When the β-Ga₂O₃(001)–RhBi interface is calculated with DFT-r2SCAN, the specific interfacial energy is 1.61 J/m².

We ran DFT-r2SCAN on the Ge(001)–YGa₂ interface and found that its specific interfacial energy is 0.32 J/m².

When ScB12 on 6H-SiC(000-1) is calculated with DFT-r2SCAN, the specific interfacial energy is 1.43 J/m².

We ran DFT-r2SCAN on the AlGaAs₂(001)–Rh₂Si interface and found that its specific interfacial energy is 1.01 J/m².

We ran DFT-r2SCAN on the CdTe(001)–ZrSi interface and found that its specific interfacial energy is 0.74 J/m².

We ran DFT-r2SCAN on the Si(001)–Ta₅Si₃ interface, with Sr segregation and found that its specific interfacial energy is 1.23 J/m².

When the α-Ga₂O₃(112̄0)–Ti₅Si₃ interface is calculated with DFT-r2SCAN, the specific interfacial energy is -2.50 J/m².

We ran DFT-r2SCAN on Be on Ga2AsP(110) and found that its specific interfacial energy is 1.72 J/m².